At the hybrid DFT (HSE06) level, CsCuMnBr6 (P1, #1) shows a sizes of the largest moments within atomic spheres (Mn) of 3.93 μB, a sizes of the largest moments within atomic spheres (Cu) of 0.54 μB and a sizes of the largest moments within atomic spheres (Br) of 0.13 μB.
At the hybrid DFT (HSE06) level, Ta2NbO6 (P42/mnm) shows a sizes of the largest moments within atomic spheres (Nb) of 0.39 μB.
At the hybrid DFT (HSE06) level, BaCuCo2F8 (P-1, #2) shows a sizes of the largest moments within atomic spheres (Co) of 2.59 μB and a sizes of the largest moments within atomic spheres (Cu) of 0.83 μB.
According to hybrid DFT (HSE06), LaCeSbO2 (I4mm, #107) has a sizes of the largest moments within atomic spheres (Ce) of 0.84 μB.